Computed values

tetragonal Ca4BiSb3Se8F4 (space group I4mm, no. 107) was studied in rev-vdW-DF2, where its ΔH_mix relative to CaBiSe2F (P4/nmm) and CaSbSe2F (P4/nmm) equals 2.118 meV per atom.
Within rev-vdW-DF2, Ca4Bi3SbSe8F4 (space group I4mm) is found to have a ΔH_mix relative to CaBiSe2F (P4/nmm) and CaSbSe2F (P4/nmm) of 1.851 meV per atom.